DFT results

At the r2SCAN meta-GGA level, ordered Al0.5Ga0.5P0.25As0.5Sb0.25 in P1 shows a hole eff. mass (directional harmonic avg.) of 0.208 m_0 and a ΔH_mix relative to Ga4PAs2Sb (I-4) and Al4PAs2Sb (I-4) of 3.593 meV/atom. At the revTPSS level, BSe in Fmm2 shows a hole eff. mass (directional harmonic avg.) of 0.753 m_0. According to DFT (PBEsol), TiO2 in P63/mmc (remark: doubtful) has a hole eff. mass (directional harmonic avg.) of 1.417 m_0. Measurements on TiO2 (anatase, I41/amd) find a hole mass of 0.8 m_e (298 K). At the DFT (PBEsol) level, SrGeF6 in R-3m shows a hole eff. mass (directional harmonic avg.) of 2.802 m_0, a Voigt–Reuss–Hill shear modulus of 22.22 GPa, an E_Hill of 59.64 GPa, a C11 of 82.34 GPa and a C12 of 55.84 GPa. According to DFT-LDA, GeBiSbTe4 in Cm has a hole eff. mass (directional harmonic avg.) of 0.241 m_0. According to TASK, a two-dimensional (2D) nanosheet of GaAlS3 in Cmc2_1 (2 monolayers) has a hole eff. mass (directional harmonic avg.) of 1.724 m_0. At the r2SCAN meta-GGA level, Mg3ZnCd2S3Se3 in Cm shows a hole eff. mass (directional harmonic avg.) of 0.535 m_0 and a ΔH_mix relative to MgZnSSe (Cm) and MgCdSSe (Cm) of -2.796 meV/atom. According to vdW-DF3-opt1, Cs2PdSe2 in Pbam has a hole eff. mass (directional harmonic avg.) of 0.909 m_0. According to HISS, Rb2SrSn2Se4 in C2/m (remark: doubtful) has a hole eff. mass (directional harmonic avg.) of 0.581 m_0. At the DFT (PBEsol) level, BaSrNiH4 in Cmcm (remark: doubtful) shows a hole eff. mass (directional harmonic avg.) of 1.116 m_0. At the r2SCAN meta-GGA level, In3GaAl2As5P in Cm shows a hole eff. mass (directional harmonic avg.) of 0.168 m_0 and a ΔH_mix relative to In3GaAl2As6 (Cm) and In3GaAl2P6 (Cm) of -0.213 meV/atom. According to TASK, KRbSn2SO2 in C2/m has a hole eff. mass (directional harmonic avg.) of 0.291 m_0.